Computed values

Compound, Space group, System, Method, Remark, Result, expt.
orthorhombic TaPtTe₅, Cmcm, -3% biaxial strain in the (010) plane, r²SCAN+D3(BJ), -, a-axis lattice constant 3.631 Å; b-axis lattice constant 13.75 Å; c 15.04 Å; density ρ 8.971 g/cm³; average distance from each atom to its closest neighbor 2.687 Å; shortest center-to-vertex distance in the Ta coordination polyhedron 2.816 Å, -
Nb6MoNi5, Immm, -, MACE-MPA-0 (machine-learned potential), without LO-TO splitting, top zone-centre optical mode 227 cm-1, -
rhombohedral tungsten(IV) oxide (WO₂), R3m, -, rev-vdW-DF2, -, formation enthalpy -2.1 eV per atom, WO2 (P21/c): formation enthalpy -563 kJ/mol (298 K)
rhombohedral Ga₄Al₃PAs₆, R3m, -, r²SCAN, -, average electron effective mass 0.09 mₑ, -
monoclinic CaNbVO₆, Cm, +1.5% shear strain between [010] and [100], WC, doubtful, average electron effective mass 2.48 mₑ, -
cubic TiFe₄Ir, F4̄3m, -2.4% uniaxial strain along [001], MACE-MPA-0 (machine-learned potential), -, E_strain 4.791 meV per atom; uniaxial normal stress (compression negative) -5.016 GPa, -
cubic HgGeH₆, Fm3̄m, -, r²SCAN+D3(BJ), -, N(E) within ~0.2 eV of E_F 0.120 states/eV per atom, -
C7H8N4Se, P21, -, HSE06+D3(BJ), -, atomic volume 10 Å^3/atom, -
trigonal thallous nitrite (TlNO₂), P3₁21, +2.4% biaxial strain in the (0001) plane, r²SCAN, doubtful, direction-averaged hole mass m_h (harmonic mean) 1.820 mₑ, -
rhombohedral Cu₃Se₂, R32, at 16 GPa, r²SCAN, -, volume change -13.36 %, -
orthorhombic CaYCu₂Ga, Imm2, -, LDA, -, N(E) within ~0.2 eV of E_F 0.510 states/eV per atom, -
orthorhombic CaGaNO, Pca2₁, -, HSE, -, calculated direct band gap 3.051 eV; median optical transition energy 8.876 eV, -
Pb2Zn2STe3, C2/m, -, r²SCAN, -, density ρ 6.380 g/cm³; average distance from each atom to its closest neighbor 2.656 Å; a-axis lattice constant 18.59 Å; b-axis lattice constant 4.273 Å; c 6.744 Å; β (conventional cell) 111.1 degrees, -
ZrMnRh2, P4/mmm, -, LDA, -, N(E) within ~0.4 eV of E_F 0.672 states/eV per atom; max. atomic spin moment m_s 3.449 μB, -
tetragonal Cu₂MnHfS₄, I4̄2m, -, HSE, -, net magnetization 0.0 μ_B/atom, -
rhombohedral AgSbSn, R3̄m, -, AM05, doubtful, N(E) within ~0.2 eV of E_F 0.290 states/eV per atom, -